Calculated properties

| Compound | Functional | Remark | Log10 of the desorption rate constant in s⁻¹ (200 °C) | Log10 of the desorption rate constant in s⁻¹ (300 °C) | Log10 of the desorption rate constant in s⁻¹ (400 °C) |
|---|---|---|---|---|---|
| atomic Cl adsorbed on Mo/N-terminated β-Mo2N(001) | detailed balance with unit sticking on rev-vdW-DF2 | this method missed its lab check on binding energies | -30.5 | -22.7 | -17.3 |